First-principles data

DFT (r2SCAN) run on Y6CoGa2 in P-62m finished: E_form = -0.33 eV/atom
DFT (r2SCAN) run on tetragonal LaTi₂Pt₂ in I4/mmm finished: E_form = -0.96 eV/atom
r²SCAN+rVV10 run on monoclinic Rb₂AgRuBr₆ in C2/m finished: E_form = -1.05 eV/atom
DFT (r2SCAN) run on tetragonal BaScMgPt₂ in I4̄m2 finished: E_form = -0.94 eV/atom
DFT (r2SCAN) run on tetragonal Ca₄Pd₃Ag in P4/mmm finished: E_form = -0.57 eV/atom
DFT (r2SCAN) run on orthorhombic YPaS₃ in Pnma finished: E_form = -2.13 eV/atom
DFT (r2SCAN) run on PdSb2 in Pnnm finished: E_form = -0.34 eV/atom
DFT (r2SCAN) run on Ba2VO2F5 in P-1 finished: E_form = -3.60 eV/atom